First-principles data

Compound & Space group & Case & Functional & Remark & Highest optical phonon frequency at Γ [1/cm] \\
\hline
La$_2$Al$_2$O$_2$Se$_3$S & Pmc2$_1$ & fixed La$_2$Ga$_2$O$_2$Se$_3$S cell & DFT-PBEsol & without LO-TO splitting & 770 \\
LaTi$_2$SnC & P4/mmm & - & hybrid DFT (HSE06) & doubtful: the cells may be in different spin or electronic states, so their differences needn't come from the stated change; without LO-TO splitting & 481 \\